[HSE06 hybrid DFT] GaCu2La2 in C2/m, silver substituting for copper (Ag_Cu), 1 out of 14 (remark: doubtful: the cells may differ in a second way, such as a distortion that only some of them made, so their differences needn't come from the stated change): density of states within about 0.4 eV of the Fermi level = 0.642 states/eV per atom
[HSE03+SOC] Al2MgSe4 in R-3m, nanosheet, 1L: mean electron effective mass = 0.18 m_e
[DFT (PBEsol)] Nb2AsP in Imm2, (010) surface, 5.1 Å film: density of states within about 0.2 eV of the Fermi level = 0.971 states/eV per atom
[PBEsol+DMFT] CuNiCoTi (110) surface in P4mm, thickness t = 6.3 Å: theoretical band gap = 0.00 eV